First-principles data

Formula & Space group & experiment & Theory & Result \\
\hline
olivine-type calcium thiosilicate & - & - & r2SCAN shifted to the HSE06 gap & refractive index at 589 nm (along a) 2.10; refractive index at 589 nm (along b) 2.10; refractive index at 589 nm (along c) 2.13 \\
Ca6CrN5 & P63/mcm & - & r2SCAN shifted to the HSE06 gap & refractive index at 589 nm (across c) 2.57; refractive index at 589 nm (along c) 2.72 \\
monoclinic Ce$_2$K$_3$S$_6$Tl & C2/m & - & r2SCAN+rVV10 shifted to the HSE06 gap & refractive index at 589 nm (at 30° from c) 2.33; refractive index at 589 nm (along b) 2.69; refractive index at 589 nm (at 43° from a) 2.98 \\
triclinic C$_4$H$_{12}$F$_6$N$_{10}$Si & P$\bar{1}$ & - & r2SCAN+rVV10 shifted to the HSE06 gap & refractive index at 589 nm (at 39° from c) 1.43; refractive index at 589 nm (at 36° from a) 1.69; refractive index at 589 nm (at 54° from a) 1.73 \\
rhombohedral HoRbTe$_2$ & R$\bar{3}$m & - & r2SCAN+rVV10 shifted to the HSE06 gap & refractive index at 589 nm (across c) 2.81; refractive index at 589 nm (along c) 2.56 \\
Cr3O4 & I41/amd & - & r2SCAN+U shifted to the HSE06 gap & refractive index at 589 nm (across c) 2.37; refractive index at 589 nm (along c) 2.38 \\
monoclinic barium pentatitanate (BaTi$_5$O$_{11}$) & P2$_1$/c & - & r2SCAN shifted to the HSE06 gap & refractive index at 589 nm (at 13° from c) 2.27; refractive index at 589 nm (along b) 2.32; refractive index at 589 nm (at 53° from a) 2.34 \\
RePO5 & C2/c & - & r2SCAN shifted to the HSE06 gap & refractive index at 589 nm (nearly perpendicular to the ab plane) 2.50; refractive index at 589 nm (along b) 3.54; refractive index at 589 nm (at 6° from a) 4.52 \\
monoclinic Li$_3$MnO$_6$Sb & C2 & - & r2SCAN+U shifted to the HSE06 gap & refractive index at 589 nm (nearly perpendicular to the ab plane) 1.93; refractive index at 589 nm (along b) 2.09; refractive index at 589 nm (at 3° from a) 2.12 \\
orthorhombic vanadium dioxide (VO$_2$) & Pca2$_1$ & VO2 (P21/c): refractive index 2.51 (at 630 nm) & r2SCAN+U shifted to the HSE06 gap & refractive index at 589 nm (along a) 3.13; refractive index at 589 nm (along b) 3.84; refractive index at 589 nm (along c) 3.45 \\
monoclinic Br$_6$Hg$_3$Te$_2$U & C2/m & - & r2SCAN+U shifted to the HSE06 gap & refractive index at 589 nm (nearly perpendicular to the ab plane) 2.20; refractive index at 589 nm (along b) 2.46; refractive index at 589 nm (at 3° from a) 2.74 \\
tetragonal Ba$_4$O$_{12}$Ta$_2$TiZn & I4$_1$/amd & - & r2SCAN shifted to the HSE06 gap & refractive index at 589 nm (across c) 2.18; refractive index at 589 nm (along c) 2.20 \\
monoclinic C$_4$H$_8$N$_2$O & P2$_1$/c & - & r2SCAN+rVV10 shifted to the HSE06 gap & refractive index at 589 nm (at 14° from a) 1.54; refractive index at 589 nm (at 11° from c) 1.68; refractive index at 589 nm (along b) 1.71 \\
tetragonal BaO$_2$PPa & P4mm & - & r2SCAN shifted to the HSE06 gap & refractive index at 589 nm (across c) 2.65; refractive index at 589 nm (along c) 3.43 \\
Li2GeO3 & C2/m & Li2GeO3 (orthorhombic, Cmc21): refractive index 1.73 (at 589 nm, single value) & r2SCAN shifted to the HSE06 gap & refractive index at 589 nm (perpendicular to the ab plane) 1.77; refractive index at 589 nm (along b) 1.81; refractive index at 589 nm (along a) 1.81 \\
TlBiCuCl6 & C2 & - & r2SCAN+rVV10 shifted to the HSE06 gap & refractive index at 589 nm (at 40° from c) 2.08; refractive index at 589 nm (along b) 2.25; refractive index at 589 nm (at 45° from a) 2.54 \\